{"formula": "orthorhombic MoS₃ (molybdenum sulfide)", "sg": "Imma, #74", "case": "+1% biaxial strain in the (001) plane", "xc": "HSE06", "mean atomic volume [Å³ per atom]": 19}
{"formula": "Ba2LuNbO6", "sg": "Fm-3m", "xc": "BEEF-vdW", "theoretical bandgap energy [eV]": 3.1}
{"formula": "orthorhombic YMoN₃ (yttrium molybdenum nitride)", "sg": "Ama2, #40", "xc": "PBEsol", "remark": "doubtful", "mean high-frequency relative permittivity": 8.521, "average lattice thermal conductivity at 300 K [W m-1 K-1]": 4.435, "orientation-averaged phonon thermal conductivity at 300 K for isotopically pure material [W m-1 K-1]": 4.453, "static refractive index n(0) averaged over directions": 2.919}
{"formula": "Hf2InN", "sg": "P63/mmc", "xc": "HSE06", "electronic density of states near the Fermi level (within about 0.2 eV) [states/eV per atom]": 0.301}
{"formula": "tetragonal ordered Cd₀.₈Zn₀.₂S", "sg": "I4̄m2, #119", "xc": "PET-OMat-S+D3(BJ) (machine-learned potential)", "remark": "without LO-TO splitting", "ω_max(Γ) [1/cm]": 302}
{"formula": "orthorhombic BaO₄I₂", "sg": "Ccce, #68", "xc": "PBEsol", "remark": "doubtful", "m_e* [m_e]": 1.17}
{"formula": "tetragonal Ti-Rh compound Ti₂Rh", "sg": "I4/mmm, #139", "xc": "HSE06", "mean atomic volume [Å³ per atom]": 15}
{"formula": "tetragonal Mn-Fe-Pt-Ni compound MnFePtNi₃", "sg": "P4mm, #99", "xc": "AM05", "electronic density of states near the Fermi level (within about 0.4 eV) [states/eV per atom]": 1.263, "spin polarization near the Fermi level [%]": -22.07, "max. atomic spin moment m_s [μ_B]": 3.231}
{"formula": "NaTbO2", "sg": "I41/amd", "case": "-0.5% biaxial strain in the (001) plane", "xc": "r²SCAN", "max. atomic spin moment m_s [μ_B]": 5.885, "strain energy per atom [meV per atom]": 0.528, "average in-plane normal stress (+ tensile, − compressive) [GPa]": -1.234}
{"formula": "Ti2Pb", "sg": "Cmcm", "xc": "r²SCAN", "electronic density of states near the Fermi level (within about 0.2 eV) [states/eV per atom]": 1.159}
{"formula": "tetragonal ordered Ga₀.₈Al₀.₂N", "sg": "I4̄, #82", "xc": "PBEsol", "bulk modulus [GPa]": 191}
{"formula": "rhombohedral Zr-Ir-Cd compound Zr₂Ir₃Cd₂", "sg": "R3̄m, #166", "xc": "HSE06", "remark": "without LO-TO splitting", "ω_max(Γ) [1/cm]": 204}
{"formula": "cubic PbSe₂ (lead selenide)", "sg": "Pa3̄, #205", "xc": "HSE06", "mean atomic volume [Å³ per atom]": 32}
{"formula": "tetragonal ordered Ca₀.₅Sr₁.₅Zn", "sg": "P4mm, #99", "xc": "HSE06", "remark": "doubtful: it includes the strain energy of another functional's geometry", "ΔH_f [eV atom⁻¹]": -0.1}
{"formula": "rhombohedral Bi₂S₃ (bismuth sulfide)", "sg": "R3̄c, #167", "case": "+1.6% uniaxial strain along [0001], other dimensions held", "xc": "SevenNet-0 (machine-learned potential)", "remark": "without LO-TO splitting", "ω_max(Γ) [1/cm]": 286}
{"formula": "hexagonal ScKPo₂", "sg": "P6₃/mmc, #194", "xc": "PET-MAD-S 1.6 (machine-learned potential)", "lowest optical-branch frequency at the BZ center (negative for an imaginary mode) [1/cm]": 25.49}
{"formula": "orthorhombic Ca₂SnO₄ (calcium tin oxide)", "sg": "Pbam, #55", "xc": "PBEsol", "lowest optical-branch frequency at the BZ center (negative for an imaginary mode) [1/cm]": 103.9}
{"formula": "hexagonal ordered W₀.₄Mo₀.₆C", "sg": "P6̄m2, #187", "xc": "WC", "electronic density of states near the Fermi level (within about 0.2 eV) [states/eV per atom]": 0.199}
{"formula": "TiNbO4", "sg": "Cmmm", "xc": "PBEsol", "mean atomic volume [Å³ per atom]": 11}
{"formula": "monoclinic Mn-W compound Mn₂W", "sg": "C2/m, #12", "xc": "PBEsol", "electronic density of states near the Fermi level (within about 0.2 eV) [states/eV per atom]": 1.106, "spin polarization near the Fermi level [%]": 45.96, "G_Hill [GPa]": 87.41, "Young's modulus (Voigt–Reuss–Hill average) [GPa]": 235.3, "max. atomic spin moment m_s [μ_B]": 1.815, "isotropic Poisson ratio (VRH)": 0.346}
{"formula": "monoclinic KRbN₂F", "sg": "C2/m, #12", "xc": "optPBE-vdW", "ΔH_f [eV atom⁻¹]": -1.3}
{"formula": "trigonal Ge₃SeTe₂", "sg": "P3m1, #156", "xc": "PBE0", "theoretical bandgap energy [eV]": 1.4}
{"formula": "orthorhombic Ta-V compound Ta₅V", "sg": "Cmmm, #65", "case": "+0.75% biaxial strain in the (010) plane", "xc": "MS-PBEl", "electronic density of states near the Fermi level (within about 0.2 eV) [states/eV per atom]": 1.461}
{"formula": "tetragonal Sc-Ru-Pt compound Sc₂RuPt", "sg": "P4/mmm, #123", "case": "+3% biaxial strain in the (100) plane", "xc": "PET-OMAD-S (machine-learned potential)", "strain energy per atom [meV per atom]": 21.40, "average in-plane normal stress (+ tensile, − compressive) [GPa]": 6.666}